Within rev-vdW-DF2, the band of the skeletal bend at Hf bonded to three N and two O (mixed with the skeletal bend at N bonded to two C and Hf; torsion of CH3 bonded to N; one mode per cell) at the reacting site after the step O-H* + Hf(NEtMe)4 → O-Hf(NEtMe)3* + HNEtMe on hydroxylated (101) face of α-cristobalite SiO2 with 4.9 OH nm⁻² present as single silanols (lateral cell size 1.6 nm²) (remark: such values missed their lab check in r2SCAN+rVV10; the product may have lower forms; less sure, as it couples to atoms that were held) is found to have a ν̃_harm of 305 cm^-1.

Within r2SCAN+rVV10, the band of the bend of SiH bonded to three Si (4 modes per cell) at the reacting site before the step SiH2Cl2(g) → SiH2Cl* + Cl* (at two bonded surface atoms (bare Ge and bare Ge)) on otherwise H-covered Si(110) (1.3 nm² cell) is found to have an intensity-weighted average harmonic wavenumber of 626 cm^-1 and a harmonic vibrational frequency upon H-to-D isotopic substitution of 468 cm^-1.